* GaAlAs2:Zn (P-4m2, [Zn] = 6.8×10²⁰ cm⁻³, 6.25% of Ga sites), ordered alloy, neutral dopants in a periodic supercell, undoped r2SCAN lattice parameters: r²SCAN (remark: the same calculation in HSE06 missed its lab check) change from spin-orbit coupling in the optical effective mass (undoped host with as many holes in rigid bands) 23 %
* Ge (Fd-3m) doped with 0.781 at.% substitutional V (3.4×10²⁰ cm⁻³), periodic array of neutral dopants, at the undoped r2SCAN lattice, conduction band edge taken at L: r²SCAN (remark: the same calculation in HSE06 missed its lab check) change from spin-orbit coupling in the optical effective mass (undoped host with as many holes in rigid bands) 18 %
* wurtzite CdS (P63mc) with Al on 1.39% of the Cd sites (2.8×10²⁰ cm⁻³), periodic array of neutral dopants, at the undoped r2SCAN+rVV10 lattice: r²SCAN (remark: the same calculation in HSE06 missed its lab check) change from spin-orbit coupling in the optical effective mass (undoped host with as many electrons in rigid bands) 0.0 %
* GaSb (F-43m) with Sn on 3.12% of the Ga sites (5.5×10²⁰ cm⁻³), periodic array of neutral dopants, at the undoped r2SCAN+rVV10 lattice: r²SCAN (remark: the same calculation in HSE06 missed its lab check) change from spin-orbit coupling in the optical effective mass (undoped host with as many electrons in rigid bands) 1 %